First-principles data

r2SCAN run on Ti3Fe5Co4Si4 (Fm-3m) finished: shear modulus = 123 GPa, Young's modulus = 311 GPa
r²SCAN+U run on cubic V2TiO4 (Fd-3m, #227) finished: shear modulus = 68 GPa, Young's modulus = 181 GPa
r2SCAN run on rhombohedral ZrMgN2(10-14) slab (R-3m, #166) finished: ionization energy = 4.19 eV
r2SCAN run on tetragonal Pd4Co2P(001) slab (P4/mmm, #123) finished: surface energy = 1.35 J/m2
r2SCAN run on tetragonal Mo4B (P4/nbm, #125) finished: net moment = 0.00 μB/atom
r²SCAN+rVV10 run on trigonal BiIn2Au (P-3m1, #164) finished: shear modulus = 13 GPa, Young's modulus = 37 GPa
r2SCAN run on Ba5NiO2 (P-1) finished: volume = 45.4 Å³/atom
r²SCAN+U run on monoclinic Co2AgO4 (P2/m, #10) finished: volume = 12.0 Å³/atom
r2SCAN run on monoclinic VO2 (C2/c, #15) (remark: the magnetic order is undecided) finished: largest atomic moment = 1.44 μB, magnetisation = 0.33 T, lead of parallel spins over the best other order = 3 meV per magnetic atom
r2SCAN run on tetragonal Fe6MoTi2(107) slab (I41/amd, #141) finished: surface energy = 2.65 J/m2
r2SCAN run on monoclinic Fe2Ni2BaN4 (P21/m, #11) finished: energy of formation = -0.25 eV/atom
r2SCAN run on tetragonal Ba3CS (I41/amd, #141) (remark: the magnetic order is undecided) finished: net moment = 0.03 μB/atom
r2SCAN run on ScZrTa3C5 (I4mm) finished: net moment = 0.00 μB/atom
r²SCAN+rVV10 run on rhombohedral InZnSbPo (R3m, #160) finished: shear modulus = 18 GPa, Young's modulus = 46 GPa
r2SCAN run on trigonal Fe3H2 (P-31c, #163) finished: energy of formation = 0.07 eV/atom
r2SCAN run on MgB8H6 (C2/m) finished: bulk modulus = 26 GPa
HSE06+D3 run on ScSnSbS5 (P21/m) finished: calculated band gap = 1.57 eV
r2SCAN run on U7N12 (R-3) finished: density = 11.45 g/cm³, cohesive energy = 6.72 eV/atom
r²SCAN+U run on AgV2O5 (Pmmn) finished: density = 4.85 g/cm³, energy above competing phases = 11 meV/atom
r²SCAN+U run on TiTa3O6 (P6322) finished: energy of formation = -2.79 eV/atom
r2SCAN run on tetragonal GaFe (P4/mmm, #123) finished: density = 7.99 g/cm³, cohesive energy = 3.78 eV/atom, states at Fermi level = 0.372 per eV per atom
r²SCAN+U run on orthorhombic VSr3O5 (Pnma, #62) finished: energy of formation = -2.92 eV/atom
r2SCAN run on rhombohedral NaAlC2O6 (R-3, #148) finished: density = 2.92 g/cm³, energy above competing phases = -73 meV/atom, cohesive energy = 5.76 eV/atom
revTPSS run on ScNbFe2CoSi (Cmc21) finished: net moment = 0.00 μB/atom
r2SCAN run on hexagonal NiSi (P6/mmm, #191) finished: density = 5.71 g/cm³, energy above competing phases = 146 meV/atom, cohesive energy = 4.99 eV/atom, states at Fermi level = 0.42 per eV per atom; vs experiment: NiSi (Pnma): density 5.92 g/cm³
r2SCAN run on orthorhombic Sc2Ba2Se5 (Pnma, #62) finished: calculated band gap = 1.51 eV
r2SCAN run on tetragonal Re2RuO6(103) slab (P42/mnm, #136) finished: work function = 4.55 eV
r²SCAN+rVV10 run on trigonal SnAlN (P3m1, #156) finished: energy of formation = -1.02 eV/atom
r²SCAN+rVV10 run on monoclinic InSe(40-3) slab (C2/m, #12) (remark: may be polar) finished: surface energy = 0.42 J/m2
r2SCAN run on tetragonal Ga4PdCr6 (P4/mmm, #123) finished: calculated band gap = 0.00 eV
r²SCAN+rVV10 run on HgBeO2 (Immm) finished: energy of formation = -1.53 eV/atom
r2SCAN run on rhombohedral SnCrS2 (R-3m, #166) finished: energy of formation = -0.75 eV/atom